First-principles data

DFT-PBEsol predicts that Ba2O6TiZr in Fm-3m has an energy of formation of -3.30 eV/atom.
mBEEF predicts that TiSiTaC3 in Imm2 has a density of states within about 0.2 eV of the Fermi level of 0.246 states/eV per atom.
DFT-HSE06 gives Co2CuNb3 in P-3m1 (+1% strain applied along the [11-20] axis) a volume of 14.1 Å³/atom.
DFT-PBEsol gives LaMg2Zn2 in C2/m a density of states within about 0.2 eV of the Fermi level of 0.654 states/eV per atom, a Drude plasma energy (mean over directions) of 4.048 eV and a resistivity times mean free path, ρλ (mean over directions) of 16.52 10⁻¹⁶ Ω m².
SevenNet-0 (machine-learned potential) gives AlC2Nb4Zn in P-6m2 (remark: without LO-TO splitting) a top optical phonon of 613 cm-1.
HSE06+D3(BJ) gives GeSc2 in P-3m1 an elastic constant C44 of 7.08 GPa.
DFT-r2SCAN gives Al2GaIn2P5 in I-4m2 (remark: doubtful) a mean electron mass of 0.33 m_e.
SevenNet-0 (machine-learned potential) gives AlW3Zr2 in R-3m an energy of formation of -0.27 eV/atom.
PET-MAD-S 1.6 (machine-learned potential) gives Ba2Cd3Ge in R-3m a bulk modulus of 36 GPa.
MVS predicts that BiMg3N in Pm-3m has a mean electron mass of 0.23 m_e.
DFT-r2SCAN predicts that Cd4Se5Sn in I4/mmm (remark: without LO-TO splitting) has a top optical phonon of 165 cm-1.
r2SCAN-L gives delafossite CuInO2 in R-3m (+0.5% uniaxial strain along [0001]) an energy relative to the unstrained cell of 0.125 meV/atom and a uniaxial stress, positive in tension of 1.181 GPa.
DFT (LDA) predicts that C3F3La2O9Y in Amm2 has a volume of 11.4 Å³/atom.
DFT-PBEsol predicts that CsAgO2 in C2/c has a shear modulus (Hill average) of 9.52 GPa, a Young's modulus (Hill average) of 25.47 GPa, a Poisson's ratio (Hill average) of 0.338, a longitudinal speed of sound in a polycrystal of 2.871 km/s and a transverse speed of sound in a polycrystal of 1.419 km/s.
SevenNet-0 (machine-learned potential) gives Cd5S4Se in Cm an energy of formation of -0.64 eV/atom.
PET-OMat-S (machine-learned potential) predicts that TaTiMo2P4 in Amm2 has a bulk modulus of 182 GPa.